First-principles data

We ran r²SCAN on migration of the helium interstitial in ruthenium oxide (RuO₂) (P4₂/mnm, no. 136) (at the highest saddle for diffusion in three dimensions, He next to 4 O and 3 Ru) (remark: run without spin, though r2SCAN would give the crystal moments) and found that its Bader charge of He is -0.05 e and its Bader volume of He is 3.4 Å³. When He migration by the interstitial mechanism in TiSi2 (Cmcm) (at the highest saddle for diffusion along [001], He next to 2 Ti and 4 Si) is calculated with r²SCAN, the Bader charge of He is -0.16 e and the Bader volume of He is 3.7 Å³.